Computed values

Formula; Symmetry; System; Functional; Remark; Result
atomic Br adsorbed on Si-terminated NbSi₂(101̄2) precovered with 15.6 Si per nm²; -; 1.53 nm² cell; rev-vdW-DF2; "this method missed its lab check on clean surfaces; the surface itself rearranges; the layer rearranges into a lower form than its reference; an adsorbed state may be short-lived; the layer has a lower arrangement that the search missed; the layer is metastable"; "chemisorption or physisorption energy (negative if bound) -3.24 eV; coverage-induced change in adsorption energy from the clean surface (positive if weaker) 0.02 eV"
monoclinic zirconium dioxide; -; Rh replacing Zr, charge 0, spin 1/2, about C1 symmetry, nucleus: O with 1 Rh at 2.07 Å and 3 Zr at 2.17 to 2.29 Å, 2.07 Å from the atom with the most spin; r2SCAN on HSE06 geometries; in a test radical the isotropic part was over 25% off the all-electron value; "a_iso(¹⁷O) -1.33 MHz; ¹⁷O anisotropic hfi parameter (A∥ − a)/2 -3.33 MHz"
amorphous phase of In-Ga-Zn-O with 2:1:1 cation stoichiometry; -; O atom (neighbours Ga at 1.89 Å (which has 5 O), In at 2.14 Å (6 O), In at 2.18 Å (6 O), In at 2.48 Å (6 O)), defect-free, quenched sample 8, 1 eV broadening, energy scale calibrated to ZnO's measured peak; r2SCAN with a full core hole; "not checked against measurements; a learned potential made the glass"; "O K-edge σ_abs at peak 1 of 3 1.07 Mb; O K-edge XAS intensity at the top of peak 2 of 3 (as a cross section) 0.81 Mb; O K-edge XAS peak height (absolute cross section, 3rd of 3 peaks) 0.86 Mb"
the reaction SiIN(CH3)2* → SiN(CH3)2* + I* on Si-terminated Mo5Si3(110); -; -; r2SCAN+rVV10//rev-vdW-DF2; the same calculation in rev-vdW-DF2 missed its lab check; energy barrier for the surface reaction from the adsorbed initial state 0.20 eV
amorphous Ga-Zn oxide (Ga:Zn = 5:1); -; "Ga atom (bonded to 5 O; 3.99 Å from the defect) at interstitial H (charge -1; as H on metal; nearest metals Ga at 1.7 Å, Zn at 1.7 Å, Ga at 3.0 Å, Ga at 3.1 Å and Ga at 3.2 Å)"; r²SCAN; "such values missed their lab check; a learned potential made the glass; usually not the lowest form at this charge; includes a lasting rearrangement of the glass"; "quadrupole interaction constant C_Q of the ⁷¹Ga nucleus 14.8 MHz; EFG tensor asymmetry 0.29"
HfF₄ (1̄11) surface; -; reaction HfH3* + F* → Hf vacancy + HfH3F(g) at a top Hf atom (originally bonded to 6 F), 1.78 nm² cell; HSE06-D3(BJ)//r2SCAN+rVV10; not checked against measurements; energy to desorb the etch product 3.57 eV
ZrN(100) from a bare start, with 9.5 N per nm² substituted, each by 3 F; -; removal of one surface atom as ZrF2(g), 0.84 nm² cell; rev-vdW-DF2//r2SCAN+rVV10; "not checked against measurements; a rebuilt layer, which a real surface needn't reach; an upper bound; its electronic state is in doubt"; removal energy at the easiest site found, with any ligands taken from the surface 4.82 eV
reaction Zn(iPr-amd)(C2H5)* → Zn(iPr-amd)* + C2H5* on Co(0001); -; iPr-amd: N,N'-diisopropylacetamidinate; rev-vdW-DF2; -; "length of the breaking Zn-C bond in the transition state 2.32 Å; imaginary frequency of the transition state (magnitude, rigid slab) 88 cm^-1; total net Bader charge of the adsorbed species in the TS geometry -0.20 e; zero-point energy correction to the forward activation energy -0.04 eV"
gallium(III) nitride; -; Ag in an interstitial position, charge +2, spin 1/2, about Cs symmetry, nucleus: Ga with 4 N at 1.94 to 1.96 Å, 2.68 Å from the atom with the most spin; r2SCAN on HSE06 geometries; -; "C_Q(⁶⁹Ga) -2.92 MHz; Voronoi spin population of the atom -0.003 electrons"
W at the Σ9 (221)[11̄0] symmetric tilt boundary in face-centred cubic Rh; -; 1.15 solute atoms per nm²; r²SCAN; this method missed its lab check; minimum segregation energy over all sites, relative to the most stable bulk Rh site (negative if bound) -0.17 eV
β-Si3N4(10-10) with 4.5 NH2 and 4.5 NH per nm², after replacing 1.5 NH2 per nm² by Cl; -; reaction NH2(surface) + 1/2 Cl2(g) → Cl(surface) + 1/2 N2(g) + H2(g), 1.32 nm² cell; rev-vdW-DF2//r2SCAN+rVV10; not checked against measurements; coverage-averaged reaction energy, 0 → this coverage -0.31 eV
hydroxylated alpha-Al₂O₃ (0001) carrying 15.3 × 10¹⁴ bridging OH/cm²; -; "band of the O-H stretch of hydrogen-bonded OH bonded to two Al (the lower in wavenumber of 2 such; one mode per cell) at the reacting site before the step O-H* + O-Hf(OH)3* → (O)2Hf(OH)2* + H2O (earlier: HfCl4 binds at O-H and loses Cl as HCl, then H2O replaces the grafted group's Cl with OH, releasing HCl (three times)), 1.4 nm² cell"; rev-vdW-DF2; such values missed their lab check in r2SCAN+rVV10; ω_harm 3430 cm^-1
non-crystalline Ga-Zn oxide of metal composition Ga:Zn = 2:1; -; O atom (neighbours Ga at 1.80 Å (which has 4 O), Zn at 1.88 Å (4 O), Ga at 2.02 Å (5 O)), defect-free, quenched sample 1, 1 eV broadening, energy scale calibrated to ZnO's measured peak; r2SCAN with a full core hole; "such values missed their lab check; a learned potential made the glass"; "oxygen K-edge XAS onset (0.25 Mb cross-section threshold) 532.40 eV; center of mass of the O K-edge XAS spectrum between 528 and 548 eV 539.00 eV; O K-edge XANES peak energy (peak 1 of 3) 534.2 eV; energy of the 2nd of 3 maxima in the oxygen K-edge X-ray absorption spectrum 537.9 eV; O K-edge absorption peak energy (3rd of 3 peaks) 544.3 eV"
Zn at an Ti site in a-Ti₄₇N₃₃O₂₀; -; mean over sites; RPBE on r2SCAN geometries; "not checked against measurements; a learned potential made the glass; only 1 site gave a value; sites were chosen for an easy hop of the host's atom"; E_b(solute–V_Ti), neighbouring pair, positive for attraction -0.15 eV
H_O in an amorphous HfO₂/amorphous SiO₂ stack between TiN(001) electrodes with 1.7 excess O per nm²; -; 2.1 Å from the electrode's outer plane at interface 2 (with the amorphous SiO2), at a site bonded to 1 Si + 1 Ti, 8.6×10¹³ per cm²; r²SCAN; one site in one model; "Bader electrons gained by the electrode from the defect 0.51; shortest bond length of the H atom, to Si 1.500 Å; charge state of the H atom by Bader charge partitioning -0.73 e"
dissociation of adsorbed Ir(CF₃C(O)CC(CF₃)O)(CO)₂ into adsorbed Ir(CO)₂ and adsorbed CF₃C(O)CC(CF₃)O on Ir(100); -; -; harmonic transition-state theory on rev-vdW-DF2; this method missed its lab check on barriers; "log10 of the forward rate coefficient in s⁻¹ at 200 °C 10.9; log10 of the forward rate coefficient in s⁻¹ at 300 °C 11.3; log10 of the forward rate coefficient in s⁻¹ at 400 °C 11.6; base-10 logarithm of the per-site reverse rate constant in s⁻¹ at 300 °C and unit coverages 6.1"
Pt adatom on bare InAs(110); -; -; r2SCAN+rVV10; "this method missed its lab check on metal adatoms; one such structure, met by chance"; E_ads (free-atom reference) after it has entered or rearranged the surface -5.214 eV
amorphous In-Zn oxide (In:Zn = 1:3); -; "In atom (bonded to 6 O; 2.93 Å from the defect) at interstitial H (charge -1; as H on metal; nearest metals Zn at 1.6 Å, Zn at 1.7 Å, Zn at 2.7 Å, In at 2.9 Å and Zn at 3.2 Å)"; r²SCAN; "not checked against measurements; a learned potential made the glass; usually not the lowest form at this charge; includes a lasting rearrangement of the glass; without the cell's charged background, about 0.2 eV higher per unit of positive charge; with the core hole its sign may differ"; "In 1s XPS binding energy shift (initial-state approximation) referenced to the mean of all In sites in the defect-free film -0.27 eV; initial-state ΔBE(In 1s) vs. the same atom without the defect 0.11 eV"
gaseous GaH2(OtBu); -; name: (tert-butoxo)dihydridogallium; binary-encounter-Bethe (BEB) theory on G0W0 levels//ωB97X-D3(BJ); this method missed its lab check; peak value of the total electron ionisation cross-section Q_ion 17.2 Å²
rutile GeO₂ (P42/mnm) doped with Hf on 6.25% of the Ge sites (2.2×10²¹ cm⁻³); -; periodic array of neutral dopants, at the undoped r2SCAN lattice, no spin-orbit coupling; r²SCAN; not checked against measurements; "calculated band gap E_g of the undoped host 2.453 eV; energy separation of filled and empty bands in the doped crystal at the calculated k-points 2.770 eV"
hexagonal lanthana; -; Ti replacing La, net spin 0 μB at charge +1 and 1 μB at charge 0; r²SCAN; "the host also self-traps holes; such barriers missed their lab check, and real ones can be far lower"; height of the crossing point above the initial-state minimum in the configuration coordinate diagram, hole capture at q = 0 1.26 eV
the gas-phase ligand exchange Al(CH3CH(CH3)O)(CH3)2 + GeH4 → AlH(CH3)2 + GeH3OCH(CH3)2; -; -; PW6B95-D3(BJ)//ωB97X-D3(BJ); not checked against measurements; ΔH_r(T = 298 K) 121.7 kJ/mol
AlTi₂N; No. 194; MAX-phase structure, in tension along [10-10], other stresses relaxed; r²SCAN; -; ε_trans along [1̄21̄0] at ε_axial = +30% -2.8 %
amorphous HfO2 with 6.7 OH per nm²; -; "surface Hf atom (bonded to 6 O, and to C of the adsorbate; 3.8 Å below the adsorbate-free surface's top heavy atom) beside intact adsorbed CF2, coverage 0.84 per nm²"; r2SCAN+rVV10; "one small patch, and a learned potential made the glass; partly dissociated, with a bond stretched by over 18%; at best metastable, as a reacted form is lower; a bond of the surface opens"; "smallest bond length d(Hf–O) 2.08 Å; d_max(Hf–O) 2.28 Å; surface–adsorbate Hf–C bond length 2.34 Å"